Calculated properties

Q: What does r2SCAN ΔSCF on r2SCAN+rVV10 geometries give for a surface Ni atom (bonded to 4 Si, and to In of the adsorbate; level with the adsorbate-free surface's top heavy atom) beside reacted InCl3 (split into In (on Ni) and 3 × Cl (on Si)) on bare, unpassivated NiSi(010) (space group No. 62, Pnma setting, b shortest) (coverage 0.89 per nm²) (remark: its lab check passed, but had no case like this; the thin slab distorts; the surface is metastable, as it has a lower form; its calibration, in a metal, may not carry over; other products may be lower)?
A: The Ni 2p3/2 binding energy (referenced to the Fermi level, calibrated to one measured line) is 853.20 eV.

Q: What does PBEsol ΔSCF on r2SCAN+rVV10 geometries give for a surface Ni atom (bonded to 6 Al and 4 Ni, and to O of the adsorbate; 0.1 Å below the adsorbate-free surface's top heavy atom) beside reacted acetic acid (split into C2H3O (on Al and Ni) and OH (on Al and Ni)) on bare NiAl(110) surface (coverage 1.08 per nm²) (remark: its lab check passed, but had no case like this; other products may be lower)?
A: The Ni 2p3/2 binding energy (referenced to the Fermi level, calibrated to one measured line) is 852.37 eV and the Ni 2p3/2 relative binding energy (substrate line set to zero) is -0.50 eV.